DFT results

A Cl atom (bonded to 2 Zr of the surface) of the adsorbed product of the step MoO2Cl2 → MoO2Cl* + Cl* on bare (-111) surface of monoclinic ZrO2 (θ = 0.75 nm⁻²) was studied in PBEsol ΔSCF on r2SCAN+rVV10 geometries (remark: its lab check passed, but had no case like this; the product may have lower forms), where its Cl 2p3/2 core-electron binding energy (CEBE) from the adsorbate-free substrate's vacuum level on a scale anchored to one measured line equals 203.29 eV.